DFT results

Within r²SCAN+rVV10, orthorhombic CaSn2O3 [Pnma] is found to have a theoretical SOC-corrected minimum direct gap of 1.78 eV.
Within r2SCAN, the (100) surface of C15 LaRh2 [Fd-3m] (ending in La over 2 Rh and, on the other side, ending in 2 Rh over La) is found to have a mean surface excess energy per unit area of 1.74 J/m^2 and a mean tensile surface stress averaged over in-plane directions of 2.2 N/m.
trigonal Mn3Cr2Te8 (10-11) [P-3m1] (top layer 2 Te, then MnCr) was studied in r²SCAN+rVV10, where its vacuum work function equals 5.07 eV.
The (100) surface of orthorhombic potassium oxopentachlororhenate(V) [Pnma] (top layer half a plane of O2Cl2, then Re, 2 Cl, 2 K, Cl, 2 Cl, Cl, 2 K, 2 Cl, Re and O2Cl2) was studied in r²SCAN+rVV10, where its height of occupied surface states above the valence-band maximum (VBM) equals 0.11 eV and its half the trace of the surface stress tensor (tensile positive) equals 0.1 N/m.
The (101) surface of Mg4NiO5 [C2/m] (ending in Mg4NiO5 over Mg4NiO5) was studied in r²SCAN+U, where its m_loc of the uppermost Ni sites equals 1.68 μB.
Within r²SCAN with HSE06 band edges, Ge vacancy in Be2GeSiAs4 [I-4] (in the growth that favours it most) is found to have a formation energy (EF = Eg/2) of 2.51 eV.
monoclinic ordered MoTe1.5Se0.5 [Pm] was studied in r²SCAN+rVV10, where its work function difference ΔΦ between the two faces of the monolayer equals 0.42 eV, its vertical distance between the top and bottom atoms of a layer equals 3.90 angstrom, its monolayer strain on release from the crystal equals -0.3 %, its basal spacing of the crystal equals 7.03 angstrom and its min. interlayer contact length equals 3.76 angstrom.
Within HSE06, monoclinic C6H18N2O6S2Zn (110) [C2/c] (top layer H, then C, O (out of HO), H (out of HO), Zn and S, from the bulk band edges) is found to have an ionization potential of 7.03 eV.